Formula; Space group; Functional; Mean distance from the Ge site to its 6 nearest neighbours [Å]
ZrGe₃O₈; P2/m; DFT (LDA); 1.901